Computed values

| Formula | Case | Method | Remark | Free-surface segregation energy from a substitutional site in bulk NiSi2 (negative if bound) (solute on the NiSi2 fracture surface) [eV] |
|---|---|---|---|---|
| Mn substituting for Ni at the coincidence interface of Si-terminated NiSi2(111) with O-terminated α-quartz SiO2(0001) | one solute atom per 0.88 nm², matched at 7:4 surface cells, rotated by 19.1°, SiO2 strained by 2.4% and 2.4% | r²SCAN | not checked against measurements; an idealized interface, with no sites tried inside the SiO2; the partner has distorted; the conductor would break within itself first; the bare oxygen-rich face may have a lower form | -0.07 |